{"formula": "V2Co3Ru", "sg": "Cmmm", "xc": "r2SCAN", "N(EF) [per eV per atom]": 0.74}
{"formula": "Au6Zn2Al", "sg": "C2/m", "xc": "r2SCAN", "enthalpy of formation [eV/atom]": -0.20}
{"formula": "Ca₃PI₃", "sg": "I4₁32", "xc": "r²SCAN+rVV10", "B/G ratio": 1.42, "compressional wave velocity [km s⁻¹]": 3.73, "vt [km s⁻¹]": 2.25, "Debye velocity [km s⁻¹]": 2.49, "Debye temp. [K]": 231, "minimum lattice thermal conductivity [W m-1 K-1]": 0.45}
{"formula": "Mn6Co5Ge", "sg": "Cmmm", "xc": "r2SCAN", "product of resistivity and electron mean free path along the least favourable axis [×10⁻¹⁶ Ω m²]": 20.6, "spin polarization P of the electric current [%]": 75}
{"formula": "Mn₃O₄F₂", "sg": "Cm", "xc": "r²SCAN+U", "cell volume per atom [Å³/atom]": 10.4}
{"formula": "K4LaCe3S8", "sg": "R-3m", "xc": "r²SCAN+rVV10", "energy above hull (E_hull) [meV/atom]": 0.0, "energy of cohesion [eV/atom]": 5.01, "ρ_calc [g cm⁻³]": 3.59}
{"formula": "La₂HfIn₉", "sg": "P4/mmm", "xc": "r2SCAN", "imaginary part of the interband dielectric function at 0.5 eV": 121, "imaginary part of the interband dielectric function at 0.75 eV": 49, "imaginary part of the interband dielectric function at 1 eV": 33, "imaginary part of the interband dielectric function at 1.25 eV": 35, "imaginary part of the interband dielectric function at 1.5 eV": 35, "imaginary part of the interband dielectric function at 2 eV": 22}
{"formula": "Hf₃Co₆Si₂", "sg": "Im3̄m", "xc": "r2SCAN", "Co quadrupolar coupling constant CQ (absolute value) [MHz]": 23.1, "highest-frequency Co NQR line [MHz]": 4.41, "principal component of the electric field gradient at the silicon site [×10²¹ V/m²]": 2.98, "η of the EFG at Si": 0.00}